compound & space group & functional & result \\
\hline
SrPtSn$_{3}$ & I4mm, no. 107 & r2SCAN meta-GGA & Re(ε) at 633 nm 2.4; absorptive part ε$_{2}$ of the complex permittivity for 633 nm light 23 \\
Ca2CuGa3 & Pmm2 & r2SCAN meta-GGA & interband contribution to ε$_{2}$ at 0.5 eV 20; interband contribution to ε$_{2}$ at 0.75 eV 25; interband contribution to ε$_{2}$ at 1 eV 27; interband contribution to ε$_{2}$ at 1.25 eV 11; interband contribution to ε$_{2}$ at 1.5 eV 13; interband contribution to ε$_{2}$ at 2 eV 21 \\
BaCu$_{2}$As$_{2}$ & P4/nmm, no. 129 & r2SCAN meta-GGA & Re(ε) at 633 nm 3.3; absorptive part ε$_{2}$ of the complex permittivity for 633 nm light 4.2 \\
Li2YTl & Fm-3m & r2SCAN meta-GGA & formation energy from the elements -0.32 eV/atom \\